Simulation summary

- Ba2BiV2O7(PO4) in P21/c: DD-r2SCANH with spin-orbit coupling calculated E_g 5.38 eV
- KPtIn in P21/c: r2SCAN+rVV10 calculated E_g 0.00 eV
- Cu2CdSnTe2Se2 in Fmm2: HSE06 calculated E_g 0.49 eV
- InGa5Al2N8 in I-4m2: HSE06 calculated E_g 3.02 eV